Calculated properties

At the r2SCAN+rVV10 level, AgZnBi (C2/m) shows a shear modulus G of 17.7 GPa, an elastic modulus of 48.1 GPa, a transverse contraction ratio of 0.36, a ρ of 9.53 g cm⁻³, a bulk modulus (K) of 53.7 GPa and an elastic anisotropy (universal index) of 1.8.
According to r2SCAN, tetragonal MnRh2Sb has a g(E_F) of 0.32 per eV per atom.
At the r2SCAN level, La6Ir3Cu (P21/m) shows a La–Ir nearest-neighbor distance of 2.81 Å and a La–Cu nearest-neighbor distance of 3.12 Å.
According to r2SCAN, Ba2Pd4Ge3Sb (P-4m2) has an unscreened plasma frequency of 3.86 eV, an RMS Fermi velocity of 4.86 ×10⁵ m/s, an electrical resistivity times electron MFP of 17.9 ×10⁻¹⁶ Ω m², a ħω_p,min of 2.34 eV, a largest intraband plasma frequency of 4.43 eV and a ρλ product along the best axis of 13.4 ×10⁻¹⁶ Ω m².
At the r2SCAN level, TaGaZn2N4 (Pmn2_1, #31) shows a first-order pressure coefficient of the electronic gap of 28.6 meV/GPa, a calculated V(dE_g/dV) of -4.93 eV, a calculated hydrostatic deformation potential of the lowest direct gap (dE/d ln V) of -5.70 eV and a bulk modulus (K) of 172 GPa.
At the r2SCAN level, In3Zn2La2 (Cmcm, #63) shows a calculated band gap of 0.00 eV.
At the HSE06 level, scheelite-type sodium cerium molybdate (I-4, #82) shows a largest magnitude of the magnetisation integrated over one Ce-centred atomic sphere of 0.95 Bohr magnetons.
According to r2SCAN, cesium octafluororhenate(VII) (P4/nmm, #129) has a m_e* of 15.00 m_e.